Simulation summary

amorphous SiO2 with 4.1 OH per nm², band of the Si-O stretch of OH bonded to Si (mixed with the bend of OH bonded to Si; motion of the slab's own bonds; the highest in wavenumber of 3 such; one mode per cell) at the reacting site after the step O-H* + SiMe3Cl → O-SiMe3* + HCl, 1.5 nm² cell by GGA-PBEsol (remark: one small patch, and a learned potential made the glass; the product may have lower forms) -> bond length averaged over the stretching bonds 1.602 Å
Si(111), with one OH on each top Si atom, band of the Si-O stretch of O bonded to Mo and Si (mixed with the Mo-O stretch of O bonded to Mo and Si; motion of the slab's own bonds; one mode per cell) at the reacting site after the step O-H* + MoO2Cl2 → O-MoO2Cl* + HCl, 1.2 nm² cell by GGA-PBEsol (remark: an idealized termination; the product may have lower forms) -> bond length averaged over the stretching bonds 1.719 Å
InGaZnO4 (amorphous, surface OH: 6.9 nm⁻²), band of the O-H stretch of OH bonded to Ga (one mode per cell) at the reacting site before the step O-H* + AlMe3 → O-AlMe2* + CH4, supercell cross-section 1.2 nm² by rev-vdW-DF2 (remark: one small patch, and a learned potential made the glass) -> bond length averaged over the stretching bonds 0.973 Å
hydroxylated (-111)-oriented monoclinic HfO2 surface with 2.3 × 10¹⁴ terminal and 2.3 × 10¹⁴ bridging OH per cm², band of the O-H stretch of OH bonded to Hf (one mode per cell) at the reacting site before the step O-H* + ZrCl4 → O-ZrCl3* + HCl, supercell cross-section 1.3 nm² by rev-vdW-DF2 -> bond length averaged over the stretching bonds 0.972 Å
β-Si3N4(0001) with surface densities of 6.0 nm⁻² for NH2 and 6.0 nm⁻² for NH, band of the antisymmetric N-H stretch of hydrogen-bonded NH2 bonded to Hf and Si (one mode per cell) at the reacting site before the step N-HfCl3* + N2H4 → N-HfCl2(NHNH2)* + HCl (earlier: HfCl4 binds at N-H and loses Cl as HCl), supercell cross-section 1.5 nm² by GGA-PBEsol -> bond length averaged over the stretching bonds 1.034 Å
Ge(111), with one H on each top Ge atom, band of the antisymmetric Mo-O stretch of O bonded to Mo (one mode per cell) at the reacting site after the step Ge-H* + MoO2Cl2 → Ge-MoO2Cl* + HCl, 1.2 nm² cell by rev-vdW-DF2 (remark: the product may have lower forms) -> bond length averaged over the stretching bonds 1.700 Å
hydroxylated α-Al2O3(0001) (15.3 bridging OH/nm²), band of the symmetric N-C stretch of CH3 bonded to N (mixed with the bend of OH bonded to two Al; rock of CH3 bonded to N; one mode per cell) at the reacting site before the step O-H* + O-SiMe2(NMe2)* → (O)2SiMe2* + HNMe2 (earlier: SiMe2(NMe2)2 binds at O-H and loses NMe2 as HNMe2), supercell cross-section 1.4 nm² by rev-vdW-DF2 -> bond length averaged over the stretching bonds 1.461 Å
bare Al(111), band of the antisymmetric Mo-F stretch of F bonded to Al and Mo (mixed with the motion of the slab's own bonds; 2 modes per cell) at the reacting site after the step MoF6 → MoF5* + F*, 1.1 nm² cell by rev-vdW-DF2 (remark: the product may have lower forms) -> bond length averaged over the stretching bonds 2.153 Å
bare Ru(0001), band of the Si-F stretch of F bonded to Ru and Si (mixed with the Si-F stretch of F bonded to Si; one mode per cell) at the reacting site before the step F* + SiF3* → SiF4 (earlier: SiF4 dissociates at its bond to F), 1.0 nm² cell by r²SCAN+rVV10 -> bond length averaged over the stretching bonds 1.646 Å, k∥ (Cartesian, interatomic, along the bond) 19.9 eV/Å², fraction of the band's vibrational character from the assigned motion 76 %
NH2/OH/NH-terminated amorphous Si2N2O (1.7, 3.4 and 3.4 groups/nm², respectively), band of the O-H stretch of OH bonded to Si (one mode per cell), supercell cross-section 1.2 nm² by rev-vdW-DF2 (remark: one small patch, and a learned potential made the glass) -> bond length averaged over the stretching bonds 0.974 Å
hydroxylated anatase TiO2(001), with 4.7 terminal OH per nm², band of the O-H stretch of OH bonded to Ti (one mode per cell), 1.3 nm² cell by GGA-PBEsol (remark: the real surface's full reconstruction is left out) -> bond length averaged over the stretching bonds 0.973 Å
pristine Rh(111), band of the W-Cl stretch of Cl bonded to Rh and W (mixed with the Rh-Cl stretch of Cl bonded to Rh and W; one mode per cell) at the reacting site after the step WCl5 → WCl4* + Cl*, supercell cross-section 1.0 nm² by GGA-PBEsol (remark: the product may have lower forms) -> bond length averaged over the stretching bonds 2.377 Å
pristine Ir(111), band of the antisymmetric Co-C stretch of CH bonded to two C and Co (2 modes per cell) at the reacting site after the step CoCp(CO)2 → Co(C5H5)(CO)* + CO*, supercell cross-section 1.0 nm² by rev-vdW-DF2 (remark: the product may have lower forms) -> bond length averaged over the stretching bonds 2.089 Å
clean (0001) facet of hexagonal La2O3, band of the antisymmetric La-O stretch of O bonded to three La and Si (2 modes per cell) at the reacting site after the step SiMe3(NMe2) → SiMe3* + NMe2*, supercell cross-section 1.2 nm² by GGA-PBEsol (remark: the product may have lower forms) -> bond length averaged over the stretching bonds 2.633 Å
bare Co(0001), band of the symmetric Co-Mo stretch of Mo bonded to Cl, four Co and two O (mixed with the motion of the slab's own bonds; one mode per cell) at the reacting site after the step MoO2Cl2 → MoO2Cl* + Cl*, 0.8 nm² cell by r²SCAN+rVV10 (remark: the product may have lower forms) -> bond length averaged over the stretching bonds 2.339 Å, k∥ (Cartesian, interatomic, along the bond) 6.4 eV/Å²